First-principles data

Formula & Space group & Case & Method & Formation enthalpy [eV/atom] \\
\hline
Ni2Sn & P63/mmc & - & DFT (r2SCAN) & -0.10 \\
Ag$_2$TiTeO$_6$ & R3, No. 146 & - & DFT (r2SCAN) & -1.48 \\
CuAlO$_2$ & R$\bar{3}$m, No. 166 & non-spin-polarized & DFT (r2SCAN) & -2.00 \\
Nb$_3$GeC & Cmcm, No. 63 & - & DFT (r2SCAN) & -0.64 \\
Ca$_3$PtN & Pnma, No. 62 & - & DFT (r2SCAN) & -0.90 \\
TlLaTe$_4$ & P4/nbm, No. 125 & - & DFT (r2SCAN) & -0.92 \\
Hf$_{35}$Ag & P$\bar{6}$m2, No. 187 & non-spin-polarized & DFT (r2SCAN) & 0.01 \\
ScCrC$_2$ & Pnma, No. 62 & - & DFT (r2SCAN) & -0.29 \\
Ba16CuGe15Si16 & R3 & - & DFT (r2SCAN) & -0.49 \\
TaRh$_2$ & Pnma, No. 62 & - & DFT (r2SCAN) & -0.62 \\
PtIn & P6/mmm, No. 191 & - & r²SCAN+rVV10 & -0.58 \\
Cs$_2$NiAs$_2$ & Cmcm, No. 63 & - & r²SCAN+rVV10 & -0.56 \\
Ba$_3$Cr$_2$O$_8$ & R$\bar{3}$m, No. 166 & - & r²SCAN+rVV10 & -2.78 \\
ScCoSn & Pnma, No. 62 & - & DFT (r2SCAN) & -0.45 \\
MgRhIn4 & I4/mcm & - & DFT (r2SCAN) & -0.30 \\
Sc2TiO5 & Cmc21 & - & DFT (r2SCAN) & -3.66 \\